DD-PBE0 on HSE06 geometries gives a germanium-vacancy complex (Ge<sub>Si</sub>–V<sub>Si</sub>) in diamond cubic Si (Fd-3m) (charge +1, spin 1/2, about Cs symmetry, nucleus: Si with 4 Si at 2.36 Å, 5.92 Å from the atom with the most spin, mean of 2 alike) (remark: sensitive to the k-mesh) a site spin magnetisation (Voronoi-cell integration) of 0.015 electrons.